First-principles data

HSE06 gives SmOF in Pnma a largest spin moment on one atom of 4.880 μB.